Simulation summary

SO₂ on the bare (101) surface of anatase TiO₂, coverage 0.86 per nm², intact by r2SCAN+rVV10 → surface preparation energy (distortion to the adsorption geometry) 3.26 eV, E_def(adsorbate) 0.54 eV, interaction energy between the distorted adsorbate and distorted surface -4.82 eV, non-local dispersion part of the adsorption energy -0.28 eV, ΔZPVE upon adsorption 0.08 eV, maximum harmonic frequency of the adsorbate 977 cm^-1
SiO₂ (space group P3₁21), α-quartz structure, in tension along [2-1-10], other stresses relaxed by DFT (r2SCAN) (remark: past the peak, where the crystal may have given way; past the first instability in r2SCAN) → interatomic distance of the most elongated Si-O neighbor pair at 36.9% strain in tension 2.166 Å